Crystal & Space group & System & Functional & Remark & Defect formation energy [eV] \\
\hline
tetragonal strontium disilicide & - & neutral interstitial O, 30-atom cell, Sr-rich & DFT (PBE) & - & -3.1 \\
NbV3O8 & Cmmm, #65 & neutral O-site vacancy (site 3 of 3), 24-atom cell, from the pure elements & r2SCAN+rVV10 & doubtful: it includes the strain energy of another functional's geometry & 4.0 \\
NbPS & Immm, #71 & neutral antisite S on the Nb sublattice, 30-atom cell, from the pure elements & PET-MAD-S 1.6 (machine-learned potential) & - & 4.7 \\
Li2Be2GeS & P4mm, #99 & neutral S-site vacancy, 24-atom cell, from the pure elements & DFT (PBE) & - & 3.1 \\
SnGe2N4 & Pm, #6 & neutral antisite Ge on the Sn sublattice (site 2 of 2), 28-atom cell, from the pure elements & DFT (PBEsol) & doubtful: it includes the strain energy of another functional's geometry & -1.1 \\
nickel antimony sulfide & P2_13, #198 & neutral antisite S on the Sb sublattice, 24-atom cell, from the pure elements & MACE-MPA-0 (machine-learned potential) & - & 0.8 \\
MgZn5Se6 & Pmm2, #25 & neutral Zn-site vacancy (site 1 of 3), 24-atom cell, from the pure elements & DFT (PBEsol) & doubtful & 3.4 \\
MgZnO2 & P3m1 & neutral O vacancy (next to 3 Mg and 1 Zn), 36-atom cell, from the pure elements & DFT (PBEsol) & - & 5.4 \\
Co4GeSi3 & R3 & neutral Si-on-Ge antisite, 32-atom cell, from the pure elements & DFT (PBE) & - & -0.9 \\
ZrTiN2 & R-3m, #166 & neutral antisite Ti on the Zr sublattice, 32-atom cell, from the pure elements & MACE-MPA-0 (machine-learned potential) & - & 0.1 \\
TaSi4C5 & R3m, #160 & neutral C-site vacancy (site 2 of 5), 40-atom cell, from the pure elements & r2SCAN meta-GGA & - & 1.1 \\
Al3AsP2 & P3m1, #156 & neutral antisite Al on the P sublattice (site 2 of 2), 24-atom cell, from the pure elements & AM05 & doubtful: it includes the strain energy of another functional's geometry & 4.0 \\
Ti2NbTa2C5 & Cm, #8 & neutral antisite Ti on the Ta sublattice (site 1 of 2), 30-atom cell, from the pure elements & DFT (PBEsol) & doubtful: it includes the strain energy of another functional's geometry & -0.4 \\
rhombohedral Sb & R-3m & neutral O interstitial, 32-atom cell, from the pure elements & DFT (PBEsol) & - & -0.9 \\
ScAl & R-3m, #166 & neutral interstitial H, under +4.5% of biaxial strain in the (111) plane, 32-atom cell, Sc-rich & r2SCAN meta-GGA & - & 0.1 \\
wurtzite cadmium telluride & P6_3mc, #186 & neutral Cd-site vacancy, 36-atom cell, Te-rich & AM05 & doubtful: it includes the strain energy of another functional's geometry & 1.6 \\